First-principles data

According to DFT-HSE06, a (010) slab of Ge<sub>4</sub>Ir<sub>2</sub>LaSr (#38) (slab thickness = 11.0 Å) has a density of states N(E) averaged over approximately E<sub>F</sub> ± 0.2 eV of 0.456 states/eV per atom. According to DFT-HSE06, the (101) surface of Zr4CoPt (P4/mcc) (4.1 Å film) has a density of states N(E) averaged over approximately E<sub>F</sub> ± 0.2 eV of 0.885 states/eV per atom. At the r²SCAN+rVV10 level, a (001) slab of GeTe<sub>4</sub>Y<sub>5</sub> (#87) (slab thickness = 12.0 Å) shows a density of states N(E) averaged over approximately E<sub>F</sub> ± 0.2 eV of 0.492 states/eV per atom. According to DFT (LDA), a (0001) slab of BiGa<sub>3</sub> (#194) (slab thickness = 4.6 Å) (remark: doubtful) has a density of states N(E) averaged over approximately E<sub>F</sub> ± 0.2 eV of 0.439 states/eV per atom.